Calculated properties

Within HSE06 hybrid DFT, a fluorine–magnesium defect pair (F_O–Mg_Al) in θ-Al2O3 (charge -1, spin 1/2, on the O site with 3 Al at a mean 1.83 Å and the Al site with 6 O at a mean 1.93 Å, about C1 symmetry, nucleus: Mg with 5 O at 1.97 to 2.16 Å and 1 F at 2.14 Å, part of the defect, 3.23 Å from the atom with the most spin) (remark: this charge is never the stable one; the isotropic part lacks core polarization) is found to have a ²⁵Mg HFC principal component A_ii (smallest in magnitude) of -3.03 MHz, a ²⁵Mg A-tensor eigenvalue ranked second by absolute value of -3.07 MHz and a magnesium-25 hyperfine interaction along the principal axis of strongest coupling of -4.37 MHz. Within HSE06 hybrid DFT, Hg on Mg's site in MgO [Fm-3m] (charge +1, spin 1/2, about D4h symmetry, nucleus: Mg with 6 O at 2.05 to 2.10 Å, 4.26 Å from the atom with the most spin, mean of 4 alike) (remark: the isotropic part lacks core polarization) is found to have a ²⁵Mg HFC principal component A_ii (smallest in magnitude) of -0.30 MHz, a ²⁵Mg A-tensor eigenvalue ranked second by absolute value of -0.31 MHz and a magnesium-25 hyperfine interaction along the principal axis of strongest coupling of -1.71 MHz. Mg on C's site next to a vacancy of C in C [Fd-3m] (charge -3, spin 1/2, about Ci symmetry, nucleus: Mg with 6 C at 2.05 to 2.07 Å, part of the defect, 2.06 Å from the atom with the most spin) was studied in HSE06 hybrid DFT (remark: the isotropic part lacks core polarization), where its ²⁵Mg HFC principal component A_ii (smallest in magnitude) equals 9.27 MHz, its ²⁵Mg A-tensor eigenvalue ranked second by absolute value equals 9.91 MHz and its magnesium-25 hyperfine interaction along the principal axis of strongest coupling equals 10.0 MHz. Within HSE06 hybrid DFT, a magnesium–vacancy defect pair (Mg_Hf–V_O) in ordered Hf0.5Zr0.5O2 [Pc, no. 7] (polar orthorhombic phase, Hf and Zr in alternate (001) planes, charge -1, spin 1/2, on the O site with 2 Hf and 1 Zr at a mean 2.11 Å, about C1 symmetry, nucleus: Mg with 5 O at 2.09 to 2.19 Å, part of the defect, 3.97 Å from the atom with the most spin) (remark: the isotropic part lacks core polarization) is found to have a ²⁵Mg HFC principal component A_ii (smallest in magnitude) of -10.1 MHz, a ²⁵Mg A-tensor eigenvalue ranked second by absolute value of -10.1 MHz and a magnesium-25 hyperfine interaction along the principal axis of strongest coupling of -12.4 MHz.